With GGA-PBE, we obtain for Mg2Zn2SnSiO8 in Imm2, no. 44 a mixing enthalpy with respect to Imma MgZnSnO4 and Imma MgZnSiO4 of 27.18 meV atom⁻¹.